First-principles data

Compound	Case	Method	Remark	Result
aqueous-phase oxidation by peroxyacetic acid of the Si-Si bond in silicon modeled as a SiF3-SiH2SiH3 cluster	3 extra explicit H2O, [etchant] = 1 M, multistep oxidation pathway	PBE0-D3(BJ)/SMD//B3LYP-D4	this method missed its lab check; the change with temperature is unreliable	log10 of the Eyring rate constant per bond (s⁻¹) at 80 °C and 1 M etchant 6.1
aqueous-phase Si–H bond breaking induced by NH2O⁻ in the SiH2(GeH3)–H cluster representing SiGe	3 additional explicit H₂O, etchant at 1 mol L⁻¹, associative reaction path	PBE0-D3(BJ)/SMD//B3LYP-D4	this method missed its lab check; the change with temperature is unreliable	log10 of the Eyring rate constant per bond (s⁻¹) at 80 °C and 1 M etchant 1.2
neutral aqueous hydrolysis of SiF3–OSi(OH)3 (a cluster mimicking SiO2) at the Si–O bond	associative mechanism, in pure water, 6 extra water molecules treated explicitly	LC-ωPBE-D3(BJ)/SMD//B3LYP-D4	this method missed its lab check; the change with temperature is unreliable	log10 of the Eyring rate constant per bond (s⁻¹) in pure water at 80 °C 8.4; log10 of the Eyring rate constant per bond (s⁻¹) in pure water at 160 °C 7.3
aqueous cleavage of the Si-O bond of Si(CF3)(OH)2-OSiH3 (a cluster model of a low-k film or a silane's monolayer) by H3PO4	3 additional explicit H₂O, etchant at 1 mol L⁻¹, associative reaction path	ωB97M-V/C-PCM//B3LYP-D4	this method missed its lab check; the change with temperature is unreliable	log10 of the Eyring rate constant per bond (s⁻¹) at 80 °C and 1 M etchant 3.7; log10 of the Eyring rate constant per bond (s⁻¹) at 160 °C and 1 M etchant 3.3
the aqueous cleavage of the Si-N bond of Si(NH2)3-NH2 (a cluster model of silicon nitride) by H3PO4 with H3O⁺	3 further explicit waters, etchant at 1 mol/L, its parts already together, associative path	ωB97M-V/C-PCM//B3LYP-D4	this method missed its lab check; the change with temperature is unreliable; ωB97M-V's Si-N barriers are far below those from measured etch rates	log10 of the Eyring rate constant per bond (s⁻¹) at 80 °C and 1 M preassociated etchant 2.1; log10 of the Eyring rate constant per bond (s⁻¹) at 160 °C and 1 M preassociated etchant 4.0
Sc–O bond cleavage in Sc(OH)F(H2O)-OSc(OH)2(H2O) (a cluster model of Sc2O3) by HF together with H3O⁺ in aqueous solution	explicit solvation by 3 extra waters, 1 molar etchant in preassociated form, bond from metal to entering group formed first	PBE0-D3(BJ)/SMD//B3LYP-D4	this method missed its lab check; another path, with a much lower barrier, may be taken instead; the metal has fewer neighbors than in many solids, so may react far more easily than its film; the metal may hold too few waters; ωB97M-V's barriers on metals are below measured ones; forms with a further bridge, which can be much lower, were left out	log10 of the Eyring rate constant per bond (s⁻¹) at 25 °C and 1 M preassociated etchant 4.9
the aqueous cleavage of the Si-O bond of SiH2(SiH3)-OH (a cluster model of silicon) by OH⁻	3 further explicit waters, etchant at 1 mol/L, associative path	DLPNO-CCSD(T)/CBS//B3LYP-D4 plus ωB97M-V/SMD solvation	this method missed its lab check; the change with temperature is unreliable	log10 of the Eyring rate constant per bond (s⁻¹) at 80 °C and 1 M etchant 3.9
aqueous oxidation of the Ge-Ge bond of GeH3-GeH3 (a cluster model of germanium) by H2O2	oxidation by a one-step mechanism, 1 mol dm⁻³ etchant, 3 explicit water molecules added	ωB97M-V/C-PCM//B3LYP-D4	this method missed its lab check; the change with temperature is unreliable; ωB97M-V's barriers for Ge and SiGe are far above those from measured etch rates	log10 of the Eyring rate constant per bond (s⁻¹) at 80 °C and 1 M etchant -14.2
Si–O bond-breaking reaction of H3PO4 with the tin silicate cluster SiF3-OSn(OH)3 in water	3 additional explicit H₂O, etchant at 1 mol L⁻¹, associative reaction path	r2SCAN-D4/SMD//B3LYP-D4	this method missed its lab check; the change with temperature is unreliable; the metal has fewer neighbors than in many solids, so may react far more easily than its film; the metal may hold too few waters; forms with a further bridge, which can be much lower, were left out	log10 of the Eyring rate constant per bond (s⁻¹) at 80 °C and 1 M etchant 7.1; log10 of the Eyring rate constant per bond (s⁻¹) at 160 °C and 1 M etchant 8.1
H3O⁺-assisted aqueous hydrolysis of the In-O bond in the In silicate cluster In(OH)2(H2O)-OSi(OH)3	hydrolysis reaction, 3 additional explicit waters, etchant concentration 1 mol/L	ωB97M-V/C-PCM//B3LYP-D4	this method missed its lab check; a lower path may exist; the metal has fewer neighbors than in many solids, so may react far more easily than its film; the metal may hold too few waters; ωB97M-V's barriers on metals are below measured ones; forms with a further bridge, which can be much lower, were left out	log10 of the Eyring rate constant per bond (s⁻¹) at 25 °C and 1 M etchant 4.7
rupture of the silicon–carbon bond of the low-k organosilicate model compound Si(OH)F2-CH3 by H3PO4 in an aqueous medium	3 additional explicit H₂O, etchant at 1 mol L⁻¹, associative reaction path	LC-ωPBE-D3(BJ)/SMD//B3LYP-D4	this method missed its lab check; the change with temperature is unreliable	log10 of the Eyring rate constant per bond (s⁻¹) at 80 °C and 1 M etchant -13.3; log10 of the Eyring rate constant per bond (s⁻¹) at 160 °C and 1 M etchant -10.5
the aqueous cleavage of the Si-N bond of SiF3-N(CH3)2 (a cluster model of SiCN) by HF	3 further explicit waters, etchant at 1 mol/L, associative path	LC-ωPBE-D3(BJ)/SMD//B3LYP-D4	this method missed its lab check; the change with temperature is unreliable; rough, as its top isn't a saddle; ωB97M-V's Si-N barriers are far below those from measured etch rates	log10 of the Eyring rate constant per bond (s⁻¹) at 80 °C and 1 M etchant 3.4
hydrolytic cleavage of the aluminum–oxygen bond of the Al2O3 model compound AlF2(H2O)-OAl(OH)2(H2O) by H3O⁺ in aqueous acid	hydrolysis reaction, 3 additional explicit waters, etchant concentration 1 mol/L	r2SCAN-D4/SMD//B3LYP-D4	this method missed its lab check; the change with temperature is unreliable; the metal has fewer neighbors than in many solids, so may react far more easily than its film; the metal may hold too few waters; ωB97M-V's barriers on metals are below measured ones; forms with a further bridge, which can be much lower, were left out	log10 of the Eyring rate constant per bond (s⁻¹) at 80 °C and 1 M etchant 7.0; log10 of the Eyring rate constant per bond (s⁻¹) at 160 °C and 1 M etchant 8.1
reaction of the silicon oxynitride model cluster SiF3-OSi(NH2)3 with HF in water to break the Si–O bond	3 additional explicit H₂O, etchant at 1 mol L⁻¹, associative reaction path	ωB97M-V/C-PCM//B3LYP-D4	this method missed its lab check; the change with temperature is unreliable	log10 of the Eyring rate constant per bond (s⁻¹) at 80 °C and 1 M etchant 7.4
HOCl-induced Ge–Ge bond oxidation in a GeH2(GeH3)-GeH3 cluster modeling elemental Ge under aqueous conditions	oxidation by a one-step mechanism, 1 mol dm⁻³ etchant, 3 explicit water molecules added	ωB97M-V/SMD//B3LYP-D4	this method missed its lab check; the change with temperature is unreliable; B3LYP-D4 and ωB97M-V disagree, so the saddle may be misplaced; only the oxidant's O transfer was searched, and its Cl transfer may be much faster; ωB97M-V's barriers for Ge and SiGe are far above those from measured etch rates	log10 of the Eyring rate constant per bond (s⁻¹) at 80 °C and 1 M etchant -9.5
breaking of the Ge-O bond of GeF3-OSi(OH)3 by water in aqueous solution (a model cluster for germanium silicate)	associative mechanism, in pure water, 3 extra water molecules treated explicitly	PBE0-D3(BJ)/SMD//B3LYP-D4	this method missed its lab check; the change with temperature is unreliable	log10 of the Eyring rate constant per bond (s⁻¹) in pure water at 80 °C 6.2; log10 of the Eyring rate constant per bond (s⁻¹) in pure water at 160 °C 7.3